Simulation summary

Cs₆O₃Te₂ (space group Pm-3m, #221) was studied in r²SCAN+rVV10, where its rigidity modulus equals 11 GPa and its Young modulus equals 29 GPa. Within r²SCAN+U, Ni₁₈ThO₂₀ (space group P4/nmm, #129) is found to have a rigidity modulus of 99 GPa and a Young modulus of 255 GPa.